{"formula": "surface reaction MoOCl3_ads → MoOCl2_ads + Cl_ads on Mo(110) with 3.6 × 10¹⁴ cm⁻² of preadsorbed C2H5", "case": "surface cell area 1.12 nm²", "xc": "harmonic transition-state theory on rev-vdW-DF2", "remark": "this method missed its lab check on clean surfaces' barriers; it may split as it lands; the layer rearranges into a higher form than its reference, and a lower one may exist; may be too fast, as any rise to the separated fragments isn't counted; further bonds break past the saddle", "log10 of the forward rate constant in s⁻¹ (200 °C)": 11.2, "log10 of the forward rate constant in s⁻¹ (300 °C)": 11.4, "log10 of the forward rate constant in s⁻¹ (400 °C)": 11.6}